NaIn₂Ga (Pnma), (012) facet
functional: r2SCAN+rVV10
E_vac − E_F: 3.71 eV

indium titanate (Pnma)
functional: Boltzmann equation in r2SCAN
fraction of the phonon thermal conductivity carried by interband tunneling at 300 K (r2SCAN BTE): 15.29 %
κ_L anisotropy (max/min) at 300 K from the r²SCAN phonon BTE: 1.31
lowest principal lattice thermal conductivity at 300 K from the phonon Boltzmann equation with r2SCAN force constants: 4.49 W m-1 K-1
mean ratio of phonon line width to phonon frequency at 300 K (DFT-BTE, r2SCAN): 3.48 %
isotropic average of the lattice thermal conductivity at 300 K at the r2SCAN level: 5.23 W m-1 K-1